First-principles data

pristine (111) facet of Ni, ordered monolayer of the phosphonic acid C12H27O3P (R-PO(OH)2 → RPO3H* + ½ H2, R = dodecyl), 3.85 molecules per nm², 1 per cell / rev-vdW-DF2 (remark: not checked against measurements; uncertain by about 0.2 μB) / adsorbate-induced shift in the spin moment of the FM slab 0.2 μB per molecule
TaSi2 [P6222], free-standing 0.37 nm thick (10-10) film, 5 atomic layers, both faces Si-terminated and cut 0.66 Å above the next Si layer, 300 K, current along [1-210] / RPBE on rescaled r2SCAN geometries (remark: not checked against measurements) / ballistic conductance per unit width at E − EF = -0.2 eV 3.19 G₀/nm / ballistic conductance per unit width at E − EF = -0.1 eV 3.08 G₀/nm / ballistic conductance per unit width at E − EF = +0.1 eV 2.85 G₀/nm / ballistic conductance per unit width at E − EF = +0.2 eV 2.61 G₀/nm